r²SCAN+D3(BJ) gives xenon (Xe) (#194) (at a pressure of 1.5 GPa) a min. optical phonon freq. at Γ (imag. as negative) of 32.39 1/cm.